DFT results

According to DFT-HSE06, a (110) film of Mg3PdZn (about 9 Å thick, orientation given in the ordered crystal's axes, with cadmium in place of the outermost magnesium) has a density of states within about 0.2 eV of the Fermi level of 0.373 states/eV per atom. According to DFT-r2SCAN, tetragonal Mg8Bi (100) (#139) (film thickness 14.6 Å) has a density of states within about 0.2 eV of the Fermi level of 0.386 states/eV per atom. According to DFT-PBEsol, a (001) film of Ag8Cu (film thickness ~11 Å, {311}-oriented with respect to the parent cubic axes, Hg in place of the outermost Ag) has a density of states within about 0.2 eV of the Fermi level of 0.272 states/eV per atom. According to r2SCAN+SOC, the (10-10) surface of La3In2Ga (P-3m1) (9.4 Å film) has a density of states within about 0.2 eV of the Fermi level of 0.526 states/eV per atom. At the DFT-r2SCAN level, orthorhombic Y2InN (001) (#63) (film thickness 4.8 Å) shows a density of states within about 0.2 eV of the Fermi level of 0.542 states/eV per atom. According to DFT-HSE06, tetragonal SrAu2Ag2 (#139) has a density of states within about 0.2 eV of the Fermi level of 0.313 states/eV per atom. According to HSEsol, tetragonal Ru2Ir3Zn (110) (#123) (film thickness 5.7 Å) has a density of states within about 0.2 eV of the Fermi level of 0.827 states/eV per atom. According to r2SCAN+SOC, tetragonal TaPd (100) (#129) (film thickness 4.9 Å) has a density of states within about 0.2 eV of the Fermi level of 0.945 states/eV per atom. According to MS1, trigonal InGeGaTe3 (#156) has a density of states within about 0.2 eV of the Fermi level of 0.408 states/eV per atom. At the N12 level, a (001) film of CaPd2Sn (about 11 Å thick (on the ordered crystal's own axes), with Cd for the outermost Ca) shows a density of states within about 0.2 eV of the Fermi level of 0.502 states/eV per atom. According to SCAN+rVV10, orthorhombic IrB (001) (#62) (film thickness 8.1 Å) has a density of states within about 0.2 eV of the Fermi level of 0.337 states/eV per atom. According to DFT-r2SCAN, orthorhombic Ag2ClF2 (#70) has a density of states within about 0.2 eV of the Fermi level of 0.619 states/eV per atom.